Calculated properties

vanadium sulfide VS2 in #194; rVV10; density of electronic states g(E) within roughly 0.4 eV on either side of the Fermi level: 0.550 states/eV per atom; spin polarization P close to the Fermi level: -10.80 %; largest local magnetic moment (spin contribution): 0.735 Bohr magnetons
Ca4Ag3AuP4 in Imm2; DFT-LDA; density of electronic states g(E) within roughly 0.4 eV on either side of the Fermi level: 0.167 states/eV per atom